Q: What does LDA give for Sb substituting for S (site 1 of 3) in MoTiS3Te [P3m1] (16.7% Sb) (remark: doubtful)?
A: The density of states within about 0.4 eV of the Fermi level is 0.673 states/eV per atom.

Q: What does BLYP give for Hf4Ni4AlSn [P4/m]?
A: The density of states within about 0.4 eV of the Fermi level is 0.555 states/eV per atom.

Task: estimate the r2SCAN result for a substitutional Hg dopant in hcp In (substituted fraction x = 1/36).
Answer: density of states within about 0.4 eV of the Fermi level 0.464 states/eV per atom

Q: What does LDA give for Pd substituting for Ag in MgAg2Al [Fm-3m] (1 in 16)?
A: The density of states within about 0.4 eV of the Fermi level is 0.239 states/eV per atom.

Q: What does rev-vdW-DF2 give for P substituting for Te (site 1 of 3) in MoVSeTe3 [P3m1] (1 in 12) (remark: doubtful: the average over energy may be far from the value at the Fermi level itself, and can even change the other way)?
A: The density of states within about 0.4 eV of the Fermi level is 0.514 states/eV per atom.

Q: What does LDA give for neutral Si on the Ti site in Ti2CoNiSi8 [Cmmm, No. 65] (periodic cell with 24 atoms)?
A: The density of states within about 0.4 eV of the Fermi level is 0.425 states/eV per atom.

Q: What does r2SCAN give for Sb replacing Si (site 4 of 4) in Ta3NbSi4C8 [P3m1, No. 156] (with 25% antimony)?
A: The density of states within about 0.4 eV of the Fermi level is 0.248 states/eV per atom.

Task: estimate the rev-vdW-DF2 result for neutral Ga on the Te site in Zr2GaBiTe2 [P-4m2, No. 115] (periodic cell with 24 atoms).
Answer: density of states within about 0.4 eV of the Fermi level 0.332 states/eV per atom

Task: estimate the PBEsol result for TiMoN2 [P-6m2, No. 187].
Answer: density of states within about 0.4 eV of the Fermi level 0.459 states/eV per atom

Q: What does LDA give for a neutral As vacancy defect in NaCuAs [P63/mmc, No. 194] (periodic cell with 24 atoms) (remark: doubtful)?
A: The density of states within about 0.4 eV of the Fermi level is 0.398 states/eV per atom.

Q: What does r2SCAN+SOC give for a neutral Ti vacancy (site 2 of 4) in ZrTi7N4 [Amm2] (24-atom cell)?
A: The density of states within about 0.4 eV of the Fermi level is 0.577 states/eV per atom.

Q: What does PBE give for C replacing N in Cu4SnN4 [P-43m, No. 215] (with 25% carbon)?
A: The density of states within about 0.4 eV of the Fermi level is 0.639 states/eV per atom.